Computed values

HSE06@PBE run on (100) orthorhombic ordered GaP₀.₅As₀.₅ surface (space group Pmn2₁), 7.9 Å thick film finished: IP = 5.73 eV
r2SCAN+D3(BJ)-ATM run on 2H-SnS₂, two-dimensional crystal, 5L finished: IP = 7.05 eV [expt.: SnS2 (P-3m1): ionisation energy 6.44 eV (single crystal, 300 K, slight surface contamination, possible band bending, XPS)]
LAK run on (112̄0) trigonal ordered Ga₀.₅Al₀.₅N surface (space group P3m1), 9.5 Å thick film finished: IP = 6.08 eV
PBEsol run on (112̄0) trigonal ZnSiN₂ surface (space group P3m1), 6.1 Å thick film finished: IP = 5.44 eV
PBEsol run on (112̄0) rhombohedral Hg₂PBr surface (space group R3m), 8.6 Å thick film finished: IP = 5.31 eV
SCAN run on (100) tetragonal Bi₂O₂S surface (space group I4/mmm), 7.6 Å thick film finished: IP = 5.16 eV
LDA run on trigonal ZrPI (space group P3m1), two-dimensional crystal, 1 layer thick (remark: doubtful) finished: IP = 6.49 eV
PBE run on (010) orthorhombic AlGa₂N₃ surface (space group Imm2), 19.1 Å thick film finished: IP = 5.85 eV
r2SCAN+rVV10 run on InGaSe2 (space group R3m), sheet, 2 layers (remark: doubtful) finished: IP = 5.62 eV
PBE+D3(BJ) run on rhombohedral Sc₂F₃Br₃ (space group R3), two-dimensional crystal, 2L (remark: doubtful) finished: IP = 5.51 eV
PBE run on InScYN₃, slab model of the (010) surface, with a thickness of about 7 Å, orientation given in the ordered crystal's own axes finished: IP = 3.89 eV
vdW-DF-C09 run on 1T-PtSe2 (space group P-3m1), sheet, 2 layers finished: IP = 5.13 eV
r²SCAN run on WSSe, V_W⁰ defect in a sheet, 36-atom host supercell (remark: doubtful) finished: IP = 5.06 eV
HSE06@PBE run on alpha-cristobalite SiO2 (space group P41212), (001) surface, 8.6 Å film finished: IP = 9.32 eV [expt.: SiO2 (amorphous): ionisation energy 9.4 eV]
PBEsol run on (001) monoclinic AgKSiO₃ surface (space group C2/c), 7.5 Å thick film finished: IP = 5.17 eV
revPBE+D3(BJ) run on (112̄0) rhombohedral BiNaS₂ surface (space group R3̄m), 8.1 Å thick film finished: IP = 4.65 eV